First-principles data

Task: estimate the r²SCAN result for WMoS2Se2 (Pm) (+3% biaxial strain in the (001) plane, other dimensions held) (remark: doubtful).
Answer: average electron effective mass 0.53 m_0

Task: estimate the GGA-PBE result for Ir2PtNiSi4 (No. 6) (-0.8% (100) biaxial strain).
Answer: computed band gap 0.00 eV